Simulation summary

At the r2SCAN+rVV10 level, the RhPd3Bi8 (001) surface (P2/m) shows a surface energy of 0.9 J m-2. According to DFT (r2SCAN), the (201) surface of NiRhGe4 (P4/mmm) (no spin) has a surface energy of 0.9 J m-2. At the DFT (r2SCAN) level, the pyrochlore Lu2V2O7 (331) surface shows a surface energy of 1.1 J m-2. According to DFT (r2SCAN), the triclinic Ag2Mo2O7 (010) surface has a surface energy of 0.3 J m-2. According to DFT (r2SCAN), the BaAg6O4 (101) surface (Pnna) has a surface energy of 0.7 J m-2. At the DFT (r2SCAN) level, the Cu2InAlTe4 (100) surface (I-4) shows a surface energy of 0.6 J m-2. According to DFT (r2SCAN), the Sc3Fe7B2 (02-21) surface (R-3m) has a surface energy of 2.3 J m-2. According to r2SCAN+rVV10, the BaPdS2 (130) surface (Cmcm) has a surface energy of 0.7 J m-2. At the r2SCAN+U level, the double perovskite La2MgMnO6 (112) surface shows a surface energy of 1.4 J m-2. According to r2SCAN+rVV10, the ZrTiS6 (001) surface (Pm) has a surface energy of 0.2 J m-2. According to DFT (r2SCAN), the (100) surface of LuCu2O4 (I41/a) has a surface energy of 1.8 J m-2. At the r2SCAN+rVV10 level, the Cs2Ga6Ge3Te14 (11-20) surface (P-3m1) shows a surface energy of 0.3 J m-2. At the DFT (r2SCAN) level, the (100) surface of Mn3Si (Fm-3m) shows a surface energy of 1.7 J m-2. At the DFT (r2SCAN) level, the Mo2C (21-31) surface (P-31m) shows a surface energy of 2.9 J m-2. At the DFT (r2SCAN) level, the TlLaF4 (102) surface (P4/mmm) shows a surface energy of 0.3 J m-2. At the r2SCAN+rVV10 level, the (102) surface of In2BiP (I-42d) shows a surface energy of 0.6 J m-2. At the DFT (r2SCAN) level, the Cd4OF6 (001) surface (P42/nmc) shows a surface energy of 0.7 J m-2. According to DFT (r2SCAN), the Pd2In3 (01-12) surface (P-3m1) has a surface energy of 1.0 J m-2. At the r2SCAN+rVV10 level, the (01-18) surface of ZnBeS2 (R3m) shows a surface energy of 0.7 J m-2. At the DFT (r2SCAN) level, the ThMn2Co3 (10-11) surface (P6/mmm) shows a surface energy of 1.9 J m-2. At the DFT (r2SCAN) level, the CaNb2N3 (0001) surface (P63/mcm) shows a surface energy of 2.1 J m-2. At the DFT (r2SCAN) level, the ThRe2Al10 (110) surface (Cmcm) shows a surface energy of 1.6 J m-2. According to r2SCAN+rVV10, the Ba4O3 (310) surface (Pm-3m) has a surface energy of 0.5 J m-2. At the DFT (r2SCAN) level, the Co7Ir (30-31) surface (P-6m2) shows a surface energy of 2.5 J m-2. At the DFT (r2SCAN) level, the CaGa2As2 (210) surface (P2/m) shows a surface energy of 0.5 J m-2. According to r2SCAN+rVV10, the HfTaFe4 (11-22) surface (P-3m1) has a surface energy of 3.0 J m-2. According to r2SCAN+rVV10, the KBa2O (010) surface (Cmme) has a surface energy of 0.2 J m-2. At the DFT (r2SCAN) level, the Sr2Ta2O7 (111) surface (Fd-3m) shows a surface energy of 1.4 J m-2. At the r2SCAN+rVV10 level, the PaVO5 (110) surface (C2/c) shows a surface energy of 0.7 J m-2. According to DFT (r2SCAN), the (0001) surface of BaCdGa4O8 (P-31m) (remark: may be polar) has a surface energy of 1.7 J m-2. At the DFT (r2SCAN) level, the (120) surface of HgZn3Te4 (Pmn21) shows a surface energy of 0.2 J m-2. At the DFT (r2SCAN) level, the (01-15) surface of CdGaSbTe (R3m) (remark: may be polar) shows a surface energy of 0.5 J m-2.